Calculated properties

At the HSE06-D3(BJ)//r2SCAN+rVV10 level, the etch step F2(g) → F (on a further Si) + F (on the site's neighbour Si and the site's own Si), with the surface's Si-Si (the named bond) parted (the first reaction of F2 near the Si-Si back bond of (*Ge)(*Si)(*SiF)SiF; Ge in place of one of the site's Si neighbours) on F-Si(100) surface (2×1, 1 F on each dimer atom) (A_cell = 1.18 nm²) (remark: not checked against measurements) shows an adsorption energy ΔE_ads of the unreacted species (more negative = more strongly bound) of -0.02 eV and an energy of reaction (infinitely separated reactants to product) of -5.54 eV.
According to r2SCAN+rVV10, the etch step (*O)3SiF + CF4(g) → (*O)2SiF2 + *OCF3 (CF4 breaking the Si-O back bond) on amorphous SiO2 slab terminated with OH at an areal density of 4.1 nm⁻² (Si center, neighbors before reaction F (1.56 Å), O (1.61 Å), O (1.62 Å) and O (1.63 Å), scission of the 1.63 Å bond, 1.45 nm² cell) (remark: not checked against measurements; one patch of a glass that a learned potential made; one site of one small amorphous model; the surface is metastable, as it has a lower form) has an adsorption energy ΔE_ads of the unreacted species (more negative = more strongly bound) of -0.61 eV and an energy of reaction (infinitely separated reactants to product) of -1.74 eV.